Computed values

DFT-r2SCAN run on YInAl2N4 in #82, neutral V_In defect, 40-atom cell finished: total spin moment ms of the cell = 3 μB, largest local spin magnetic moment μ_spin = 0.494 μB
WC run on K2NaGa3Te6 in C2/m finished: density of states N(E) averaged over approximately EF ± 0.4 eV = 0.341 states/eV per atom
DFT-HSE06 run on (110)-oriented Hf2NiC surface in #63, 6.5 Å film finished: calculated Eg = 0.00 eV
DFT-HSE06 run on (100)-oriented Sc2Ru3Al surface in #65, 4.3 Å film finished: density of states N(E) averaged over approximately EF ± 0.2 eV = 0.764 states/eV per atom
DFT-r2SCAN run on RhCo6Pt in #123 finished: density of states N(E) averaged over approximately EF ± 0.4 eV = 0.765 states/eV per atom, spin polarisation of the electronic states near the Fermi level = -66.61 %, largest local spin magnetic moment μ_spin = 2.111 μB
DFT-r2SCAN run on Mg2InVO6 in R3, neutral V vacancy, 40-atom cell, from the pure elements finished: energy of formation = 15.43 eV
DFT-HSE06 run on Ag2Cr3TaS8 in R-3m, neutral S vacancy (next to 1 Ag and 3 Cr), 28-atom cell finished: calculated maximum bandgap in the neighbourhood of the Fermi energy = 1.005 eV, calculated ε(lowest unoccupied) − ε(highest occupied) = 1.005 eV, total spin moment ms of the cell = 18 μB, largest local spin magnetic moment μ_spin = 3.126 μB
DFT-PBEsol run on Cd2SnSi2O8 in #12, F_O defect (site 2 of 4), 1 in 16 finished: substitution energy = 1.03 eV
DFT-PBEsol run on (10-10)-oriented Ni2AgIn surface in #164, 14.6 Å film finished: work function = 4.26 eV
r²SCAN+rVV10 run on (010)-oriented Y3GaSe2 surface in #71, 11.5 Å film finished: work function = 3.46 eV
v2-sregTM run on BiSb2GaTe6 in #1, atomically thin sheet, 1 layer (remark: doubtful) finished: electron affinity = 4.56 eV
PET-OMat-S (machine-learned potential) run on Mg3PtGa3Ge2 in P-62m finished: G_VRH = 21.92 GPa, VRH-averaged elastic modulus E = 59.14 GPa, elastic stiffness c11 = 91.94 GPa, elastic stiffness c12 = 51.82 GPa, elastic stiffness c13 = 47.42 GPa, elastic stiffness c33 = 112.1 GPa